Calculated properties

With r²SCAN, we obtain for a dilute Au solute in B2 TiRu (Pm-3m) a ΔH_sol(Au on Ti site) of 0.89 eV, a solution energy of Au on the Ti site at saturation of 0.89 eV, a ΔV per Au-for-Ti substitution of 2.8 Å^3 and an Au–vacancy binding energy for Au on the Ti site of -0.31 eV.